{"compound": "Sr2TaN3 (001) surface", "space_group": "C2/c", "system": "slab thickness = 12.5 Å", "method": "HSE", "CBM depth below vacuum [eV]": 1.84}
{"compound": "ordered Hf0.6Ti0.4Se2", "space_group": "C2/m", "system": "atomically thin sheet, 2L", "method": "HSE06+D3", "CBM depth below vacuum [eV]": 5.11}
{"compound": "K5H3F2", "space_group": "C2/m", "system": "(010) surface, 3.8 Å film", "method": "r²SCAN", "CBM depth below vacuum [eV]": 0.37}
{"compound": "PH4I", "space_group": "P4/nmm", "system": "atomically thin sheet, 2L", "method": "rVV10", "CBM depth below vacuum [eV]": 3.59}
{"compound": "ScNbO4 (110) surface", "space_group": "C2/c", "system": "slab thickness = 9.0 Å", "method": "r²SCAN+D3(BJ)", "CBM depth below vacuum [eV]": 2.74}
{"compound": "ordered Cs0.5Li0.5I (100) surface", "space_group": "P4/nmm", "system": "slab thickness = 11.0 Å", "method": "PBEsol+SOC", "CBM depth below vacuum [eV]": 1.88}
{"compound": "Ti2Se3 (10-11) surface", "space_group": "R-3c", "system": "slab thickness = 10.3 Å", "method": "r²SCAN+SOC", "CBM depth below vacuum [eV]": 5.04}
{"compound": "InAl2As3", "space_group": "Cc", "system": "(010) surface, 6.2 Å film", "method": "GGA-PBEsol", "CBM depth below vacuum [eV]": 4.80}
{"compound": "ZrSSe", "space_group": "P2/m", "system": "sheet, 1 layer", "method": "rVV10", "CBM depth below vacuum [eV]": 5.40}
{"compound": "BaAuBiSe3 (010) surface", "space_group": "P21/m", "system": "slab thickness = 4.2 Å", "method": "r²SCAN", "remark": "doubtful: the cells may differ in a second way, such as a distortion that only some of them made, so their differences needn't come from the stated change", "CBM depth below vacuum [eV]": 3.19}
{"compound": "InGaS2Se", "space_group": "Cmc21", "system": "atomically thin sheet, 1 monolayer", "method": "HSEsol", "CBM depth below vacuum [eV]": 4.34}
{"compound": "ordered Mg0.5Zn0.5Te (010) surface", "space_group": "Pna21", "system": "slab thickness = 8.9 Å", "method": "r²SCAN", "CBM depth below vacuum [eV]": 2.98}
{"compound": "Cr2Ag2SbS6 (010) surface", "space_group": "C2/m", "system": "slab thickness = 16.1 Å", "method": "TM", "CBM depth below vacuum [eV]": 4.46}
{"compound": "CdAlAsSe", "space_group": "R3m", "system": "(11-20) surface, 4.1 Å film", "method": "HSE", "CBM depth below vacuum [eV]": 3.27}
{"compound": "Li3AcBi2 (11-20) surface", "space_group": "P-3m1", "system": "slab thickness = 9.5 Å", "method": "HSE", "CBM depth below vacuum [eV]": 2.82}
{"compound": "ordered GaP0.5Sb0.5 (010) surface", "space_group": "Cm", "system": "slab thickness = 8.2 Å", "method": "GGA-PBEsol", "CBM depth below vacuum [eV]": 4.10}
{"compound": "SrMgZn2F8", "space_group": "Cmmm", "system": "(010) surface, 10.6 Å film", "method": "HSE", "CBM depth below vacuum [eV]": 2.43}
{"compound": "Bi2In3SbTe9", "system": "sheet", "method": "r²SCAN+rVV10+SOC", "remark": "doubtful", "CBM depth below vacuum [eV]": 4.97}
{"compound": "KSbF6 (001) surface", "space_group": "Fm-3m", "system": "slab thickness = 4.5 Å", "method": "GGA-PBEsol", "CBM depth below vacuum [eV]": 3.92}
{"compound": "OsTlO3 (11-20) surface", "space_group": "R-3", "system": "slab thickness = 10.7 Å", "method": "r²SCAN", "CBM depth below vacuum [eV]": 4.17}
{"compound": "ordered In0.4Ga0.4Al0.2N (100) surface", "space_group": "C2", "system": "slab thickness = 14.8 Å", "method": "GGA-PBEsol", "CBM depth below vacuum [eV]": 5.30}
{"compound": "Ga2GeSe (110) surface", "space_group": "I-42d", "system": "slab thickness = 4.0 Å", "method": "vdW-DF-cx", "CBM depth below vacuum [eV]": 3.59}
{"compound": "MoTe2", "system": "Al substituting for Mo in a sheet, 1 in 12", "method": "r²SCAN", "CBM depth below vacuum [eV]": 4.80}
{"compound": "Mg3Se2Te (010) surface", "space_group": "Cc", "system": "slab thickness = 6.5 Å", "method": "r²SCAN+rVV10", "CBM depth below vacuum [eV]": 3.08}